Simulation summary

| Crystal | Space group | Functional | Result |
|---|---|---|---|
| ScFePH | P4/nmm | r2SCAN | resistivity times mean free path along worst axis 57.2 ×10⁻¹⁶ Ω m² |
| FeNiAl5 | Amm2 | r2SCAN | resistivity times mean free path along worst axis 66.5 ×10⁻¹⁶ Ω m² |
| TaInSe$_2$ | P$\bar{6}$m2 | r2SCAN | resistivity times mean free path along worst axis 34.4 ×10⁻¹⁶ Ω m² |
| Ta4VRu5 | P4/mmm | r2SCAN | resistivity times mean free path along worst axis 15.5 ×10⁻¹⁶ Ω m² |
| AlCuAu$_2$ | Cm | r2SCAN | resistivity times mean free path along worst axis 11.7 ×10⁻¹⁶ Ω m² |
| Sn$_2$Zn$_3$PtNi | P6$_3$/mmc | r2SCAN | resistivity times mean free path along worst axis 22.4 ×10⁻¹⁶ Ω m² |
| Mg$_2$KCs$_3$F$_9$ | P$\bar{3}$m1 | r2SCAN | resistivity times mean free path along worst axis 113 ×10⁻¹⁶ Ω m²; spin polarisation of current -100 % |
| PtPr | Cmcm | r2SCAN | resistivity times mean free path along worst axis 18.9 ×10⁻¹⁶ Ω m² |